First-principles data

Calculations on the gas-phase dissociation Ru(allyl)Cl(CO)2⁻ → RuCl(CO)2 + allyl⁻ with ωB97M-V//ωB97X-D3(BJ) (remark: not checked against measurements) yield a dissociation energy at 0 K of 3.74 eV. Calculations on a Zn atom (bonded to 5 O; 3.94 Å from the defect) at interstitial H (charge -1; as H on metal; nearest metals Ga at 1.5 Å, Ga at 2.3 Å, Zn at 2.5 Å, Zn at 3.0 Å and Ga at 3.1 Å) in amorphous multicomponent oxide with In, Ga and Zn cations in a mole ratio of 1:1:4 with r2SCAN meta-GGA (remark: such values missed their lab check; a learned potential made the glass; usually not the lowest form at this charge) yield a quadrupole coupling C_Q of ⁶⁷Zn of 15.0 MHz and a field-gradient asymmetry η of 0.44. Calculations on a neutral nitrogen-site vacancy (v_N) in V₂N [No. 162] (the lowest of the inequivalent N sites, removed N referred to the pure element) with r2SCAN meta-GGA (remark: not checked against measurements) yield a formation energy of 3.64 eV. With harmonic transition-state theory on optB88-vdW//rev-vdW-DF2, we obtain for Me-amd transfer from adsorbed Al(CH₃CH(CH₂)CH₃)2(Me-amd) to the Al/Ir-terminated IrAl(110) surface (leaving adsorbed Al(CH₃CH(CH₂)CH₃)2) (Me-amd: N,N'-dimethylacetamidinate) (remark: the same calculation in rev-vdW-DF2 missed its lab check on barriers; the saddle has no imaginary mode on a rigid slab) a log10 of the forward rate constant in s⁻¹ (200 °C) of 11.9, a log10 of the forward rate constant in s⁻¹ (300 °C) of 12.2, a log10 of the forward rate constant in s⁻¹ (400 °C) of 12.3, a log10 of the backward rate constant in s⁻¹ (300 °C, per site at unit coverages) of 10.2 and a log10 of the reaction probability per collision from the gas (300 °C) of 0.0. With PBEsol + Boltzmann transport with a constant mean free path, we obtain for A15 V₃Sb (r2SCAN structure) (remark: not checked against measurements) a transverse orbital magnetoresistance Δρ/ρ (averaged over three axes, with field times mean free path at 100 T nm) of 4.1 %, a transverse orbital magnetoresistance Δρ/ρ (averaged over three axes, with field times mean free path at 1000 T nm) of 90 %, a longitudinal orbital magnetoresistance Δρ/ρ (averaged over three axes, with field times mean free path at 100 T nm) of 1.3 % and a longitudinal orbital magnetoresistance Δρ/ρ (averaged over three axes, with field times mean free path at 1000 T nm) of 17 %. Calculations on the gas-phase dissociative electron attachment e⁻ + GeF3Br → GeF3 + Br⁻ with PBE0-D3(BJ)//ωB97X-D3(BJ) (remark: not checked against measurements) yield a thermochemical threshold energy at 0 K of 0.10 eV. Calculations on gaseous SiH2(NSi2H6) (name: (disilylamido)dihydridosilicon) with ωB97X-D3(BJ) yield a zero-point energy of 2.000 eV. Calculations on the carbon interstitial (Cᵢ) in Si (charge +1, spin 1/2, about C2v symmetry, nucleus: Si with 4 Si at 2.34 to 2.36 Å, 6.77 Å from the atom with the most spin, mean of 4 alike) with DD-PBE0 on HSE06 geometries (remark: the isotropic part lacks core polarization) yield an isotropic ²⁹Si hyperfine coupling a of -3.82 MHz and an axial ²⁹Si hyperfine coupling b (A∥ = a + 2b) of -0.18 MHz. Calculations on LaRh₃Ga₂ [No. 191] (r2SCAN structure) with HSE06 hybrid DFT yield a ballistic conductance per area (across the (0001) plane) of 0.946 ×10¹⁵ S/m², a ballistic conductance per area (across the (10-10) plane) of 0.380 ×10¹⁵ S/m², a ballistic conductance per area (across the (11-20) plane) of 0.376 ×10¹⁵ S/m² and a ballistic conductance per area (across the (10-11) plane) of 0.833 ×10¹⁵ S/m². Calculations on an O atom (bonded to 1 In, 1 Ga and 1 Zn at 1.80 to 2.16 Å) in amorphous InGaZnO₄ cooled from the melt at 3 K/ps (defect-free, quenched sample 2) with HSE06 on r2SCAN geometries (remark: such values missed their lab check; a learned potential made the glass) yield a quadrupole coupling C_Q of ¹⁷O of 5.15 MHz. With r2SCAN+rVV10, we obtain for N2O adsorbed on bare Ti(0001) (coverage 0.84 per nm², intact) (remark: the slab's magnetism is unchecked; the slab's magnetism is probably much exaggerated; at best metastable, as a reacted form is lower in r2SCAN+rVV10) a work function change on adsorption of 0.38 eV and a magnitude of the adsorbate's Hirshfeld spin moment of 0.04 μB. With transition-state theory on ωB97M-V//PBE0-D3(BJ), we obtain for the gas-phase reaction AsCl3 + NH3 → AsCl2(NH2) + HCl (remark: not checked against measurements; the barrier from the reactants' complex may be much higher) a log10 of the rate per molecule in s⁻¹ under 100 Pa of the co-reactant (200 °C) of -1.1, a log10 of the rate per molecule in s⁻¹ under 100 Pa of the co-reactant (300 °C) of -0.4 and a log10 of the rate per molecule in s⁻¹ under 100 Pa of the co-reactant (400 °C) of 0.1.